Simulation summary

When the decomposition of adsorbed Mo(N(CH₃)₂)2 to adsorbed Mo(N(CH₃)₂) and adsorbed N(CH₃)₂ on the (321) surface of molybdenum is calculated with r2SCAN+rVV10//rev-vdW-DF2 (remark: the same calculation in rev-vdW-DF2 missed its lab check), the barrier height from the adsorbed reactant to the transition state is 0.39 eV.
When the splitting of surface-bound N₂H₄ into surface-bound NH₂NH and H on the ruthenium (0001) surface already carrying 1.9 cyclopentadienyl ligands per square nanometer (supercell area of 1.59 nm²) is calculated with rev-vdW-DF2 (remark: this method missed its lab check on clean surfaces' barriers), the barrier height from the adsorbed reactant to the transition state is 0.83 eV and the reverse E_a relative to isolated adsorbed products is 1.65 eV.
When IrO(CH₂CHCHCH₂)(ads) → IrO(ads) + CH₂CHCHCH₂(ads) on Ir(211) is calculated with r2SCAN+rVV10//rev-vdW-DF2 (remark: the same calculation in rev-vdW-DF2 missed its lab check; the barrier may be far too high, as the path may not begin at the reactant's lowest pose), the barrier height from the adsorbed reactant to the transition state is 0.48 eV.
We ran r2SCAN+rVV10//rev-vdW-DF2 on the reaction Al(CH3)3* → Al(CH3)2* + CH3* on Rh(111) precovered with 7.0 CH3 per nm² (1.01 nm² cell) (remark: the same calculation in rev-vdW-DF2 missed its lab check on clean surfaces' barriers; the saddle has no imaginary mode on a rigid slab; the saddle is mainly another motion than the bond's breaking; the slab's lower magnetic state isn't used) and found that its barrier height from the adsorbed reactant to the transition state is 0.43 eV and its apparent activation energy relative to the gas-phase reactant is -0.07 eV.
We ran r2SCAN+rVV10//rev-vdW-DF2 on C₂H₂_ad → CHC_ad + H_ad on TiSi₂(021) (C49 phase, Si termination, axes b > c > a) (remark: the same calculation in rev-vdW-DF2 missed its lab check) and found that its barrier height from the adsorbed reactant to the transition state is 0.59 eV and its apparent activation energy relative to the gas-phase reactant is -2.03 eV.
When CH₃C(C)NC(CH₃)NC(CH₂)CH₂(ads) → CH₃C(N)NC(CH₂)CH₂(ads) + CH₃CC(ads) on Cu(111) is calculated with RPBE//rev-vdW-DF2, the barrier height from the adsorbed reactant to the transition state is 1.06 eV.